DFT results

## AuNa2 (I4/mcm, no. 140), (1 0 0) surface plane, 14.8 Å film
PET-MAD-S 1.6 (machine-learned potential) results
γ_surf: 0.43 J m-2

## InAlN2 (I-42d), (110) surface, 5.0 Å film
PW91 results
EA: 4.33 eV

## AsCl3F3KRb2 (Fmm2, no. 42)
DFT-PBEsol results
remark: doubtful
hole effective mass (harmonic mean over directions): 4.384 m0

## rock-salt LaSe (Fm-3m), neutral La vacancy, 32-atom cell
rev-vdW-DF2 results
DOS within ~0.4 eV of EF: 0.458 states/eV per atom

## rock-salt NSc, (1 1 0) surface plane, 6.4 Å film
DFT-r2SCAN results
remark: doubtful: it includes the strain energy of another functional's geometry
γ_surf: 2.77 J m-2

## TaNbPdS6, sheet
DFT-PBE results
DOS within ~0.4 eV of EF: 0.156 states/eV per atom
mixing enthalpy ΔH_mix with respect to Ta2PdS6 and Nb2PdS6 in the same 2D structure: -0.016 meV atom⁻¹

## GaMnO6V2 (R3, no. 146)
DFT (LDA) results
remark: doubtful: it includes the strain energy of another functional's geometry
ΔH_mix relative to VMnO3 (R32) and VGaO3 (R32): -4.961 meV atom⁻¹

## Ge3N8Si3 (R-3m, no. 166), V_{Si}^0, 28-atom cell
DFT (LDA) results
remark: doubtful
total magnetization of the cell: 0.005 μ_B
largest single-site spin moment (m_max): 0.001 μ_B